First-principles data

Within HSE06, N at the O position neighboring Hf at the La position (N_{O}–Hf_{La}) in hexagonal La2O3 (most stable geometry for each charge state) (remark: the supercell may bias an open shell's anisotropy; its two charges lie on unlike sites or axes; not checked against measurements) is found to have an ε(0/-1) − E_VBM at ΔV/V = -1.5% (hydrostatic) of 4.932 eV, an ε(0/-1) − E_VBM at ΔV/V = +1.5% (hydrostatic) of 4.921 eV, a Fermi level above EV at which the stable charge state changes between 0 and -1, with -2% biaxial strain in the (001) plane of 5.057 eV, a Fermi level above EV at which the stable charge state changes between 0 and -1, with +2% biaxial strain in the (001) plane of 4.687 eV, a CTL (0/-1) from the valence band edge at -1% strain, [100] uniaxial loading, most favourable orientation of 4.875 eV and a CTL (0/-1) from the valence band edge at +1% strain, [100] uniaxial loading, most favourable orientation of 4.831 eV.
Within HSE06, interstitial N neighboring Sc at the Al position (N_{i}–Sc_{Al}) in 2H-AlN (most stable geometry for each charge state) (remark: not checked against measurements) is found to have an ε(0/-1) − E_VBM at ΔV/V = -1.5% (hydrostatic) of 2.586 eV, an ε(0/-1) − E_VBM at ΔV/V = +1.5% (hydrostatic) of 2.563 eV, a Fermi level above EV at which the stable charge state changes between 0 and -1, with -2% biaxial strain in the (001) plane of 2.870 eV, a Fermi level above EV at which the stable charge state changes between 0 and -1, with +2% biaxial strain in the (001) plane of 2.294 eV, a CTL (0/-1) from the valence band edge at -1% strain, [100] uniaxial loading, most favourable orientation of 2.662 eV and a CTL (0/-1) from the valence band edge at +1% strain, [100] uniaxial loading, most favourable orientation of 2.552 eV.